Ta3Nb3As2P4 in Cm, -3% biaxial strain in the (001) plane | GGA-PBE | longest P–neighbour distance in the first coordination sphere: 2.563 angstrom | out-of-plane strain normal to (001): 2.755 %
Al$_2$As$_6$In$_5$P in Imm2, no. 44, ε$_{biax}$ = -0.5% in the (001) plane | GGA-PBEsol | longest P–neighbour distance in the first coordination sphere: 2.553 angstrom | out-of-plane strain normal to (001): 0.552 %